bare tungsten(110), HfCl4 adsorbed on a full inhibitor layer of acetylacetone (enol) (bound by Hacac → C5H7O2* + ½ H2; 2.7 per nm²), less one molecule per cell,, 1.48 nm² cell | transition-state theory on optB88-vdW//r2SCAN+rVV10 (remark: not checked against measurements; with estimated vibrations) | Arrhenius activation energy of molecular desorption (250 °C) 2.54 eV | log10 of the rate constant of molecular desorption in s⁻¹ (150 °C) -12.0 | log10 of the rate constant of molecular desorption in s⁻¹ (250 °C) -6.2 | log10 of the rate constant of molecular desorption in s⁻¹ (350 °C) -2.3